Simulation summary

## TaV2Ni in Ama2
hybrid DFT (HSE06) results
density of states within about 0.4 eV of the Fermi level: 0.828 states/eV per atom

## TlAsTe$_{2}$ in R3m
DFT (PBEsol) results
energy of formation: -0.10 eV/atom

## TaS2H in R3m, Se substituting for S (site 1 of 2), 1 in 14
HSE06+D3(BJ) results
remark: doubtful: it includes the strain energy of another functional's geometry
substitution energy: 0.39 eV

## Y3IrAl3SnGe in P3, neutral Ir-on-Al antisite, 27-atom cell, from the pure elements
DFT (PBEsol) results
defect formation energy: 0.45 eV

## Hf$_{3}$TaNb$_{2}$C$_{6}$(010) in C2/m, 4.8 Å thick film
hybrid DFT (HSE06) results
remark: doubtful: it includes the strain energy of another functional's geometry
surface energy: 3.77 J/m2

## CuHg$_{2}$GaTe$_{4}$ in I-42m, Sb substituting for Te, substituted fraction x = 1/16
mBEEF results
remark: doubtful: it includes the strain energy of another functional's geometry
substitution energy: 0.76 eV

## Zr$_{2}$MoGe$_{2}$(100) in P4/mbm, 6.8 Å thick film
DFT (PBEsol) results
surface energy: 2.44 J/m2

## BaGa$_{2}$Si$_{2}$ in Cmcm, neutral Ga vacancy defect, supercell size: 30 atoms
HISS results
density of states within about 0.4 eV of the Fermi level: 0.192 states/eV per atom

## KTlI$_{2}$ in R-3m
DFT-LDA results
calculated smallest direct gap: 2.666 eV

## Hf$_{3}$AlN in Cmcm, Cd substituting for Hf (14-fold site), substituted fraction x = 1/18
DFT (r2SCAN) results
density of states within about 0.4 eV of the Fermi level: 0.476 states/eV per atom

## W$_{2}$MoVO$_{8}$ in Cmm2
PBEsol+DMFT results
mass enhancement of the quasiparticles: 1.647

## Ti2MoC2Si in P3m1, Ga substituting for Si (6-fold site), 1 in 8
DFT (r2SCAN) results
lattice constant a: 3.058 Å
lattice constant c: 17.77 Å
change in volume per atom: 0.443 %

## Ca$_{2}$Zn$_{4}$InGa$_{3}$ in P-4m2, neutral Zn vacancy defect (site 1 of 3), supercell size: 30 atoms
DFT-LDA results
density of states within about 0.4 eV of the Fermi level: 0.379 states/eV per atom

## WMo3S3Se5 in Pm, Cl substituting for S (site 1 of 3), 1 in 6
r2SCAN+rVV10 results
substitution energy: 1.09 eV

## LaTiAlGe$_{2}$(100) in I-4m2, 6.1 Å thick film
DFT-LDA results
work function: 4.14 eV

## GeSi$_{3}$(100) in P-4m2, 13.6 Å layer with hydrogen surface passivation
DFT (PBEsol) results
electron affinity: 3.76 eV